## rhombohedral AlScPAs (R3m, no. 160), (11-20) in-plane biaxial strain of +1%, no out-of-plane cell relaxation
MS-B86bl results
strain-induced change in total energy: 2.049 meV/atom
direction-averaged in-plane stress σ_ip (positive for tension): 1.501 GPa

## orthorhombic GaFe₃ (Immm, no. 71), uniaxial strain ∥ [010]: -1%
LDA results
remark: doubtful
strain-induced change in total energy: 0.394 meV/atom
axial stress under uniaxial loading (tensile positive): -1.002 GPa